Computed values

r2SCAN gives a Hf3AuCu2Zn3(10-10) slab [P-62m, #189] (12.0 Å slab) a density of states within about 0.2 eV of the Fermi level of 0.767 states/eV per atom. HSE06 gives a titanium monosulphide(110) slab [I4_1md, #109] (11.3 Å slab) a calculated smallest direct gap of 0.647 eV. PBEsol gives a (100)-oriented slab of Pt4Ni4Ga (~8 Å thick, indexed on the ordered crystal's axes, outermost Ni replaced by Fe) a work function of 4.64 eV. PBEsol predicts that a MnPt2Al(110) slab [P4/mmm, #123] (12.1 Å slab) (remark: not the ground state) has a work function of 4.76 eV. HISS gives Ti4PbSiN2 [P2/m, #10] a calculated band gap of 0.00 eV. r2SCAN gives a neutral N vacancy defect (site 4 of 8) in ordered Sc0.125In0.125Al0.75N [P3m1, #156] (48-atom simulation cell) a mean outward shift of the defect site's first shell of neighbours of 0.020 Å and a largest shift of a host atom of 0.057 Å. PET-OMat-S (machine-learned potential) predicts that a neutral Ca vacancy defect in ordered Ba0.5Ca0.5CuSi [P-3m1, #164] (24-atom simulation cell, with respect to the elemental phases) has a formation energy of 3.63 eV. r2SCAN predicts that ordered Mg0.8Zn0.2S0.2Te0.8 [P1, #1] has a volume of 30.2 Å³ per atom.